DFT results

ScSbSeTe₂ (R3m)
functional: DFT-LDA
second-order elastic constant C13: 21.50 GPa
second-order elastic constant C33: 57.54 GPa
second-order elastic constant C44: 24.91 GPa
Poisson's ratio (Voigt–Reuss–Hill average): 0.243

Li₂NbBiO₆ (R-3)
functional: GGA-PBEsol
second-order elastic constant C13: 93.40 GPa
second-order elastic constant C33: 207.0 GPa
second-order elastic constant C44: 90.18 GPa
Poisson's ratio (Voigt–Reuss–Hill average): 0.248
longitudinal sound velocity vl (polycrystalline): 6.150 km s⁻¹
aggregate shear-wave velocity VS: 3.559 km s⁻¹

magnesium metasilicate (R3c)
functional: GGA-PBE
second-order elastic constant C13: 101.2 GPa
second-order elastic constant C33: 360.1 GPa
second-order elastic constant C44: 125.8 GPa
Poisson's ratio (Voigt–Reuss–Hill average): 0.237
longitudinal sound velocity vl (polycrystalline): 10.17 km s⁻¹
aggregate shear-wave velocity VS: 5.972 km s⁻¹
experimental value: MgSiO3 (bridgmanite, Pnma): longitudinal speed of sound 10.94 km/s; MgSiO3 (enstatite, Pbca): Poisson's ratio 0.22; MgSiO3 (perovskite, Pnma): transverse speed of sound 6.58 km/s (298 K)

Ca4AsSbO (I4mm)
functional: GGA-PBEsol
second-order elastic constant C13: 27.86 GPa
second-order elastic constant C33: 86.36 GPa
second-order elastic constant C44: 33.55 GPa
Poisson's ratio (Voigt–Reuss–Hill average): 0.218
longitudinal sound velocity vl (polycrystalline): 5.262 km s⁻¹
aggregate shear-wave velocity VS: 3.161 km s⁻¹

Cu2GaAlO4 (P-6m2)
functional: GGA-PBE
second-order elastic constant C13: 88.75 GPa
second-order elastic constant C33: 484.8 GPa
second-order elastic constant C44: 33.51 GPa

InGaSSe (R3m)
functional: DFT-LDA
second-order elastic constant C13: 14.10 GPa
second-order elastic constant C33: 36.44 GPa
second-order elastic constant C44: 12.16 GPa

MoCrC₂ (P-3m1)
functional: GGA-PBEsol
second-order elastic constant C13: 224.6 GPa
second-order elastic constant C33: 804.3 GPa
second-order elastic constant C44: 312.9 GPa
Poisson's ratio (Voigt–Reuss–Hill average): 0.225
longitudinal sound velocity vl (polycrystalline): 9.397 km s⁻¹
aggregate shear-wave velocity VS: 5.600 km s⁻¹

scandium aluminate (R3c)
functional: GGA-PBE
second-order elastic constant C13: 90.33 GPa
second-order elastic constant C33: 249.3 GPa
second-order elastic constant C44: 95.57 GPa
Poisson's ratio (Voigt–Reuss–Hill average): 0.268
longitudinal sound velocity vl (polycrystalline): 8.846 km s⁻¹
aggregate shear-wave velocity VS: 4.978 km s⁻¹
experimental value: ScAlO3 (Pnma): longitudinal speed of sound 9.25 km/s (polycrystal, bulk density 4.15 g/cm3), transverse speed of sound 4.86 km/s (polycrystal, bulk density 4.15 g/cm3)

Ga₂AlPAs₂ (P3m1)
functional: GGA-PBEsol
second-order elastic constant C13: 36.71 GPa
second-order elastic constant C33: 152.2 GPa
second-order elastic constant C44: 39.16 GPa

SnSi4Ge5 (I-4)
functional: DFT-LDA
second-order elastic constant C13: 53.09 GPa
second-order elastic constant C33: 132.0 GPa
second-order elastic constant C44: 65.03 GPa
Poisson's ratio (Voigt–Reuss–Hill average): 0.226
Vickers hardness HV from an empirical formula: 8.008 GPa

Li₄NI (R-3m)
functional: GGA-PBE
second-order elastic constant C13: 14.17 GPa
second-order elastic constant C33: 65.38 GPa
second-order elastic constant C44: 22.33 GPa

Ga₂AlP₂As (P3m1)
functional: GGA-PBEsol
second-order elastic constant C13: 39.35 GPa
second-order elastic constant C33: 162.8 GPa
second-order elastic constant C44: 41.59 GPa